Simulation summary

ScCu2InO4 (space group P-3m1), -1% biaxial strain parallel to (0001) by PET-OMAD-S+D3(BJ) (machine-learned potential) -> energy relative to the unstrained structure 1.715 meV per atom, average of the two in-plane principal stresses (tension taken as positive) -2.178 GPa
PtCdAl2 (space group P-3m1), using the PtZnAl2 cell parameters by DFT-PBEsol -> average nearest-neighbor distance ⟨dNN⟩ 2.488 Å, average nearest-neighbor distance at the 8-coordinate Cd site 2.734 Å
LiBiTeO6 (space group Imma) by DFT (r2SCAN) -> mh* (harmonic average over directions) 3.177 mₑ
SnGeO4 (space group Cmmm) by PET-OMat-S+D3(BJ) (machine-learned potential) -> lowest ω_opt(Γ) (< 0 if imaginary) 87.73 1/cm
Pt2CuPb (space group Fm-3m) by DFT (LDA) -> density of electronic states g(E) within roughly 0.2 eV on either side of the Fermi level 0.558 states/eV per atom, mean Fermi velocity ⟨vF⟩ 6.729 10⁵ m/s
ZrTa2 (space group Fmmm) by DFT-PBE -> calculated density 12.77 g/cm^3, average nearest-neighbor distance ⟨dNN⟩ 2.838 Å, unit-cell edge length a 3.381 Å, cell length b 4.805 Å, unit cell dimension c 14.51 Å, average nearest-neighbor distance at the 14-coordinate Ta site 3.118 Å
CSi2 (space group P3m1) by DFT-PBE -> volume per atom 12.9 Å3/atom
Pt3Fe (space group P4/mmm), ε_biax = +3.6% in the (001) plane, all other strains zero by PW91 -> magnetic moment per atom 0.00 μB per atom; vs experimental value: unstrained Pt3Fe (disordered, Fm-3m): saturation moment per atom = 1 μB (disordered by plastic deformation, 24.9 at.% Fe)